DFT results

MS-B86bl gives a neutral C-site vacancy in Ti₄SiC₂Sb [P-6m2] (supercell size: 32 atoms, reference: pure elements) (remark: doubtful: it includes the strain energy of another functional's geometry) a defect formation enthalpy ΔHf of 2.76 eV.
PET-MAD-S 1.6 (machine-learned potential) gives a neutral H interstitial in Ca2InGaN2 [P4mm] (24-atom cell, from the pure elements) a defect formation enthalpy ΔHf of -0.37 eV.
r²SCAN predicts that a neutral Ag-site vacancy (site 2 of 5) in Ag₁₅Pt [P-6m2] (platinum-rich, 32 atoms/cell) (remark: doubtful: it includes the strain energy of another functional's geometry) has a defect formation enthalpy ΔHf of 0.50 eV.
HSE06 predicts that a neutral Si-site vacancy in Rb₂SiAs₂ [Ibam] (supercell size: 30 atoms, reference: pure elements) has a defect formation enthalpy ΔHf of 2.91 eV.
r²SCAN predicts that a neutral Ba vacancy in Ba2MgPtO6 [Fm-3m] (30-atom cell, from the pure elements) has a defect formation enthalpy ΔHf of 9.53 eV.
OFR2 predicts that a neutral Ir-site vacancy (next to 10 Ir and 2 W) in Ir₇W [Fm-3m] (iridium-rich, 32 atoms/cell) (remark: doubtful: it includes the strain energy of another functional's geometry) has a defect formation enthalpy ΔHf of 2.54 eV.
PBEsol predicts that a neutral Au vacancy in Pd2Au2AgCu2 [C2/m] (28-atom cell, from the pure elements) has a defect formation enthalpy ΔHf of 1.46 eV.
GAM predicts that the neutral As self-interstitial in MnTlAsI₆ [P312] (supercell size: 27 atoms, reference: pure elements) (remark: doubtful: it includes the strain energy of another functional's geometry) has a defect formation enthalpy ΔHf of 1.22 eV.
LDA gives the neutral H self-interstitial in Ca₂NH (calcium nitride hydride) [Fd-3m] (supercell size: 32 atoms, reference: pure elements) (remark: doubtful: it includes the strain energy of another functional's geometry) a defect formation enthalpy ΔHf of 0.68 eV.
PET-OMAD-S (machine-learned potential) predicts that a neutral Rh-site vacancy in ZnRhSc₂ [Fm-3m] (supercell size: 32 atoms, reference: pure elements) has a defect formation enthalpy ΔHf of 2.56 eV.
r2SCAN+rVV10+SOC gives a neutral La-site vacancy (site 1 of 5) in AlYLa₁₄ [P4/mmm] (supercell size: 32 atoms, reference: pure elements) a defect formation enthalpy ΔHf of 1.35 eV.
PBEsol gives a neutral Cu-site vacancy in FeB-type CuY (copper-rich, 32 atoms/cell) a defect formation enthalpy ΔHf of 1.04 eV.
r2SCAN+rVV10 predicts that a neutral Sc-site vacancy in AuNi₂Sc [P4/mmm] (supercell size: 32 atoms, reference: pure elements) has a defect formation enthalpy ΔHf of 3.63 eV.
PBEsol gives the neutral In self-interstitial in InMo₃S₃ [P6₃/m] (supercell size: 28 atoms, reference: pure elements) a defect formation enthalpy ΔHf of 1.37 eV.
SevenNet-l3i5 (machine-learned potential) predicts that a neutral vanadium antisite on the Zr site (4-fold site) in VZr₂S₄Te₂ [Cm] (supercell size: 27 atoms, reference: pure elements) (remark: doubtful: it includes the strain energy of another functional's geometry) has a defect formation enthalpy ΔHf of 2.01 eV.
PBEsol predicts that a neutral W antisite on the Pd site (site 3 of 5) in Pd₁₄MnW [P4/mmm] (supercell size: 32 atoms, reference: pure elements) has a defect formation enthalpy ΔHf of -0.49 eV.
r²SCAN gives a neutral As-on-In antisite (site 2 of 2) in InGaAsSb [P1] (32-atom cell, from the pure elements) a defect formation enthalpy ΔHf of 1.50 eV.
r²SCAN predicts that a neutral Sn vacancy in Nb5MoSn2 [P-4m2] (32-atom cell, from the pure elements) has a defect formation enthalpy ΔHf of 4.80 eV.
PBEsol predicts that neutral interstitial He in SrAs [P-6m2] (arsenic-rich, 32 atoms/cell) has a defect formation enthalpy ΔHf of 0.40 eV.
PET-OMat-S (machine-learned potential) gives a neutral Se-site vacancy (next to 6 Zr) in TiZrCSe [P-6m2] (supercell size: 32 atoms, reference: pure elements) a defect formation enthalpy ΔHf of 3.13 eV.
PET-OMat-S (machine-learned potential) predicts that a neutral Ge-site vacancy (site 3 of 14) in ordered Sn₀.₀₆₂₅Ge₀.₈₇₅Si₀.₀₆₂₅ [P3m1] (supercell size: 64 atoms, reference: pure elements) has a defect formation enthalpy ΔHf of 2.17 eV.
r2SCAN+SOC predicts that a neutral La-on-Rh antisite (site 2 of 2) in LaRh2P2 [P3221] (30-atom cell, from the pure elements) (remark: doubtful: it includes the strain energy of another functional's geometry) has a defect formation enthalpy ΔHf of 2.93 eV.
SOGGA gives a neutral Sn-site vacancy in SnLa₃Sb₂ [Immm] (supercell size: 30 atoms, reference: pure elements) (remark: doubtful: it includes the strain energy of another functional's geometry) a defect formation enthalpy ΔHf of 1.33 eV.
BEEF-vdW gives a neutral W-site vacancy in CrMo₂WN₄ [P-6m2] (supercell size: 32 atoms, reference: pure elements) (remark: doubtful: it includes the strain energy of another functional's geometry) a defect formation enthalpy ΔHf of 0.53 eV.
PBEsol predicts that a neutral Ga vacancy (site 3 of 4) in Ga4Al3P4As3 [Imm2] (28-atom cell, from the pure elements) has a defect formation enthalpy ΔHf of 3.77 eV.
HSE06 predicts that a neutral Y vacancy in Y2Pd6B [P4/mmm] (36-atom cell, from the pure elements) (remark: doubtful: it includes the strain energy of another functional's geometry) has a defect formation enthalpy ΔHf of 3.33 eV.
LDA gives a neutral Se-site vacancy (site 3 of 5) in ordered Hf₀.₂Zr₀.₈Se₂ [C2/m] (supercell size: 30 atoms, reference: pure elements) (remark: doubtful: it includes the strain energy of another functional's geometry) a defect formation enthalpy ΔHf of 3.27 eV.
rev-vdW-DF2 predicts that a neutral Ta-site vacancy (site 3 of 3) in Ta₅Zr₃C₈ [C2/m] (supercell size: 48 atoms, reference: pure elements) (remark: doubtful: it includes the strain energy of another functional's geometry) has a defect formation enthalpy ΔHf of 7.51 eV.
r2SCAN+D3(BJ)-ATM predicts that a neutral In-site vacancy in InAgGeSe₄ [I-4] (supercell size: 35 atoms, reference: pure elements) has a defect formation enthalpy ΔHf of 3.80 eV.
r2SCAN+SOC gives a neutral N-site vacancy (next to 3 Hf and 3 Zr) in MoZrHfN₃ [P-6m2] (supercell size: 48 atoms, reference: pure elements) (remark: doubtful: it includes the strain energy of another functional's geometry) a defect formation enthalpy ΔHf of 3.61 eV.
AM05 predicts that a neutral P-site vacancy (site 4 of 6) in Al₂InP₃ [P3m1] (supercell size: 48 atoms, reference: pure elements) (remark: doubtful: it includes the strain energy of another functional's geometry) has a defect formation enthalpy ΔHf of 2.34 eV.
r²SCAN predicts that a neutral Hf-on-Ta antisite (site 1 of 2) in HfZr3Ta2N6 [Cm] (36-atom cell, from the pure elements) (remark: doubtful) has a defect formation enthalpy ΔHf of -1.29 eV.